DFT results

According to MACE-MPA-0 (machine-learned potential), Mn6ZnGe (P-6m2, no. 187) (remark: without LO-TO splitting) has a maximum zone-center phonon frequency (no LO-TO splitting) of 242 1/cm.